At the RPBE ΔSCF on r2SCAN+rVV10 geometries level, a surface Ru atom (bonded to 9 Ru, and to Br of the adsorbate; level with the adsorbate-free surface's top heavy atom; one of 3 alike) beside reacted HBr (split into Br (on Ru) and H (on Ru)) on pristine Ru(0001) (adsorption density 0.99 nm⁻²) (remark: other products may be lower) shows a Ru 3d5/2 core-level binding energy relative to EF (calibrated against one experimental peak) of 279.68 eV and a ΔBE(Ru 3d5/2) vs. the substrate peak of -0.31 eV.